Relaxed structures from a DFT study of one F atom on free-standing monolayer h-BN with a six-atom hole (one ring)

They can include metastable forms, forms that only their symmetry keeps from distorting, and reference structures, such as a clean host or a free molecule. Many lattices were held, and may come from another functional. Learned potentials proposed many of the starting structures, and made any amorphous part.

A sheet (33 B, 1 F and 33 N atoms, net moment 1 μB), relaxed in r2SCAN+rVV10:
67
Lattice="14.9898 0 0 -7.4949 12.9816 0 0 0 14" pbc="T T F"
N -4.949 11.498 6.896
N 4.946 11.499 6.936
B -3.773 12.197 6.946
N 3.758 0.694 6.964
N 6.251 0.712 6.994
N 8.735 0.712 7
N 11.228 0.694 6.981
B 5.034 1.444 6.985
B 7.493 1.44 7.002
B 9.953 1.444 6.996
B 2.794 1.619 6.957
B 12.193 1.619 6.972
N -0.002 2.825 6.959
N 2.483 2.912 6.963
N 4.999 2.882 6.993
N 7.493 2.881 7.009
N 9.988 2.883 7
N 12.504 2.912 6.973
B -1.15 3.587 6.97
B 1.147 3.587 6.966
B 3.767 3.639 6.983
B 6.252 3.612 7.006
B 8.735 3.612 7.008
B 11.22 3.639 6.99
N -1.245 5.045 6.983
N 1.242 5.045 6.981
N 6.245 5.044 7.011
N 8.742 5.044 7.012
N 3.748 5.054 6.993
N 11.239 5.054 6.996
B -2.482 5.766 6.991
B -0.002 5.769 6.986
B 2.479 5.766 6.991
B 4.999 5.777 7.005
B 7.493 5.771 7.016
B 9.988 5.777 7.004
N -2.497 7.203 6.995
N -0.002 7.21 6.995
N 2.494 7.203 6.998
N 4.997 7.207 7.007
N 7.494 7.203 7.02
N 9.991 7.206 7.002
B -3.746 7.927 6.993
B -1.248 7.925 6.995
B 1.245 7.925 6.998
B 3.743 7.928 7.001
B 6.246 7.931 7.016
B 8.741 7.931 7.011
N -3.745 9.36 6.979
N -1.248 9.365 6.993
N 1.245 9.365 6.999
N 3.742 9.36 6.995
N 6.25 9.364 7.019
N 8.737 9.363 7.01
B -5.008 10.109 6.964
B -2.501 10.079 6.98
B -0.002 10.08 6.997
B 2.497 10.079 6.993
B 5.005 10.109 6.987
B 7.494 10.074 7.041
N -2.487 11.524 6.973
N -0.002 11.528 6.999
N 2.483 11.524 6.989
B -1.25 12.239 6.989
B 1.246 12.239 6.996
B 3.77 12.197 6.971
F 7.495 11.414 7.104
